crystal, symmetry, functional, result
Pt₅Pd₃, "P4/mmm, no. 123", r2SCAN, average volume per atom 15 A^3/atom
Nb₂Mo₂AlC₃, "P6₃/mmc, no. 194", HSE06, incompressibility 248 GPa